CaPtTeO6 [P312, no. 149], free carriers (electrons) / HSE06 with spin–orbit coupling / S at carrier concentration 1e+18 cm⁻³ and T = 900 K -793 uV/K / S at carrier concentration 1e+19 cm⁻³ and T = 900 K -595 uV/K / S at carrier concentration 1e+20 cm⁻³ and T = 900 K -398 uV/K / S at carrier concentration 1e+21 cm⁻³ and T = 900 K -206 uV/K
MgSn2O5 [Cmcm, no. 63], mobile holes (h⁺) / r²SCAN with spin–orbit coupling / S at carrier concentration 1e+18 cm⁻³ and T = 900 K 812 uV/K / S at carrier concentration 1e+19 cm⁻³ and T = 900 K 614 uV/K / S at carrier concentration 1e+20 cm⁻³ and T = 900 K 416 uV/K / S at carrier concentration 1e+21 cm⁻³ and T = 900 K 220 uV/K
AgCuCdGeSe4 [I-4], holes / HSE06 with spin–orbit coupling / S at carrier concentration 1e+18 cm⁻³ and T = 900 K 442 uV/K / S at carrier concentration 1e+19 cm⁻³ and T = 900 K 490 uV/K / S at carrier concentration 1e+20 cm⁻³ and T = 900 K 302 uV/K / S at carrier concentration 1e+21 cm⁻³ and T = 900 K 145 uV/K
pyrite-type PtN2, mobile holes (h⁺) / HSE06 with spin–orbit coupling / S at carrier concentration 1e+18 cm⁻³ and T = 900 K 713 uV/K / S at carrier concentration 1e+19 cm⁻³ and T = 900 K 515 uV/K / S at carrier concentration 1e+20 cm⁻³ and T = 900 K 321 uV/K / S at carrier concentration 1e+21 cm⁻³ and T = 900 K 149 uV/K
Ba2TiO4 [I4/mmm, no. 139], mobile holes (h⁺) / HSE06 with spin–orbit coupling / S at carrier concentration 1e+18 cm⁻³ and T = 900 K 800 uV/K / S at carrier concentration 1e+19 cm⁻³ and T = 900 K 602 uV/K / S at carrier concentration 1e+20 cm⁻³ and T = 900 K 404 uV/K / S at carrier concentration 1e+21 cm⁻³ and T = 900 K 213 uV/K
CaSnN2 [R-3m, no. 166], free carriers (electrons) / HSE06 with spin–orbit coupling / S at carrier concentration 1e+18 cm⁻³ and T = 900 K -435 uV/K / S at carrier concentration 1e+19 cm⁻³ and T = 900 K -242 uV/K / S at carrier concentration 1e+20 cm⁻³ and T = 900 K -89 uV/K
Ag2CuPO4 [P1, no. 1], free carriers (electrons) / HSE06 with spin–orbit coupling / S at carrier concentration 1e+18 cm⁻³ and T = 900 K -602 uV/K / S at carrier concentration 1e+19 cm⁻³ and T = 900 K -404 uV/K / S at carrier concentration 1e+20 cm⁻³ and T = 900 K -212 uV/K / S at carrier concentration 1e+21 cm⁻³ and T = 900 K -65 uV/K
ilmenite-type MgGeO3 [R-3], electrons / r²SCAN with spin–orbit coupling / S at carrier concentration 1e+18 cm⁻³ and T = 900 K -506 uV/K / S at carrier concentration 1e+19 cm⁻³ and T = 900 K -310 uV/K / S at carrier concentration 1e+20 cm⁻³ and T = 900 K -134 uV/K
CaBi2B4O10 [P-1, no. 2], mobile holes (h⁺) / HSE06 with spin–orbit coupling / S at carrier concentration 1e+18 cm⁻³ and T = 900 K 750 uV/K / S at carrier concentration 1e+19 cm⁻³ and T = 900 K 551 uV/K / S at carrier concentration 1e+20 cm⁻³ and T = 900 K 352 uV/K / S at carrier concentration 1e+21 cm⁻³ and T = 900 K 146 uV/K
monazite-type SrSeO4, mobile holes (h⁺) / HSE06 with spin–orbit coupling (remark: The holes are so heavy that they may hop rather than move in bands, which the calculation assumes) / S at carrier concentration 1e+18 cm⁻³ and T = 900 K 860 uV/K / S at carrier concentration 1e+19 cm⁻³ and T = 900 K 661 uV/K / S at carrier concentration 1e+20 cm⁻³ and T = 900 K 463 uV/K / S at carrier concentration 1e+21 cm⁻³ and T = 900 K 265 uV/K
MgMoO4 [C2/c, no. 15], mobile holes (h⁺) / r²SCAN with spin–orbit coupling / S at carrier concentration 1e+18 cm⁻³ and T = 900 K 756 uV/K / S at carrier concentration 1e+19 cm⁻³ and T = 900 K 558 uV/K / S at carrier concentration 1e+20 cm⁻³ and T = 900 K 361 uV/K / S at carrier concentration 1e+21 cm⁻³ and T = 900 K 178 uV/K
InMo3Se3 [P63/m, no. 176], mobile holes (h⁺) / HSE06 with spin–orbit coupling / S at carrier concentration 1e+18 cm⁻³ and T = 900 K -1 uV/K / S at carrier concentration 1e+19 cm⁻³ and T = 900 K -1 uV/K / S at carrier concentration 1e+20 cm⁻³ and T = 900 K -3 uV/K
AgMg2AlSe4 [I-42m], holes / HSE06 with spin–orbit coupling / S at carrier concentration 1e+18 cm⁻³ and T = 900 K 813 uV/K / S at carrier concentration 1e+19 cm⁻³ and T = 900 K 615 uV/K / S at carrier concentration 1e+20 cm⁻³ and T = 900 K 416 uV/K / S at carrier concentration 1e+21 cm⁻³ and T = 900 K 217 uV/K
Zn2VN3 [Cmc21, no. 36], mobile holes (h⁺) / HSE06 with spin–orbit coupling / S at carrier concentration 1e+18 cm⁻³ and T = 900 K 740 uV/K / S at carrier concentration 1e+19 cm⁻³ and T = 900 K 542 uV/K / S at carrier concentration 1e+20 cm⁻³ and T = 900 K 346 uV/K / S at carrier concentration 1e+21 cm⁻³ and T = 900 K 168 uV/K
SrCd2As2 [P-3m1], electrons / r²SCAN with spin–orbit coupling (remark: The undoped crystal's own electrons and holes change the coefficient by 10 μV/K or more up to 10¹⁸ per cm³ at 900 K, and the second set's often at heavier doping and lower temperature too. Those values hang on the gap, and on giving electrons and holes the same relaxation time. r2SCAN usually makes a gap too narrow. HSE06 gives these bands a gap of 0.84 eV) / S at carrier concentration 1e+18 cm⁻³ and T = 900 K -414 uV/K / S at carrier concentration 1e+19 cm⁻³ and T = 900 K -279 uV/K / S at carrier concentration 1e+20 cm⁻³ and T = 900 K -127 uV/K
Ti3GaC2 MAX phase, mobile holes (h⁺) / HSE06 with spin–orbit coupling / S at carrier concentration 1e+18 cm⁻³ and T = 900 K 19 uV/K / S at carrier concentration 1e+19 cm⁻³ and T = 900 K 19 uV/K / S at carrier concentration 1e+20 cm⁻³ and T = 900 K 19 uV/K / S at carrier concentration 1e+21 cm⁻³ and T = 900 K 19 uV/K